Calculated properties

According to DFT (r2SCAN), Sc2Ti2O7 (100) (Fd-3m) (remark: perhaps lowered by a distortion) has an E_surf of 1.25 J m-2. According to the study of adsorption in HSE06+D4 (starting from r²SCAN+rVV10's structures), AgUF6 (110) (P4_2/mcm) has a HSE06-D4 adsorption energy of CO of -0.57 eV. At the r²SCAN+rVV10 level, InSn3Bi (P2_1/m) shows a crystallographic density D_x of 7.84 g/cm3, an energy above the lowest-energy combination of other phases of 130 meV/atom, a cohesive energy per atom of 3.00 eV per atom and a N(E_F) of 0.46 per eV per atom. At the DFT (r2SCAN) level, ferroelectric perovskite CdTiO3 (102) (Pna2_1) shows an E_surf of 1.20 J m-2. According to RPBE, the (112) surface of LaCu2Sn2 (P4/nmm) has an E_ads(N) from RPBE of -0.11 eV. According to r²SCAN+rVV10, InSn2Bi (101) (I-42d) has an E_surf of 0.58 J m-2. At the r²SCAN+rVV10 level, DyMg2Cr3S8 (R-3m) shows a formation energy per atom of -1.44 eV per atom. At the r²SCAN+rVV10 level, rock-salt YSe shows a crystallographic density D_x of 5.90 g/cm3, an energy above the lowest-energy combination of other phases of -37 meV/atom, a cohesive energy per atom of 5.56 eV per atom and a N(E_F) of 0.49 per eV per atom. According to RPBE, Pt2Bi3 (0001) (P6_3/mmc) has a RPBE adsorption energy of OH of 0.63 eV, a RPBE adsorption energy of OOH of 3.91 eV and a difference in adsorption energies ΔΔE_ads(OH − OOH) at the RPBE level of -3.277 eV. According to r²SCAN, against HSE06's band edges, an interstitial N atom in wurtzite BeO (P6_3mc) has a donor level below the CBM of 6.86 eV, an acceptor level above the VBM of 4.67 eV and a deepest defect energy level (above the VBM or below the CBM, whichever is closer) of 4.67 eV. At the an optimally tuned hybrid (PBE-based) level, ZnAlSbTe (R3m) shows an optimally tuned short-range exact-exchange fraction of 28.8 % and a position variance ⟨r²⟩ − ⟨r⟩² of the tuning Wannier function of 3.87 Å². At the DFT (r2SCAN) level, Ti3NiC (Cmcm) shows an atomic volume of 13.2 A^3/atom.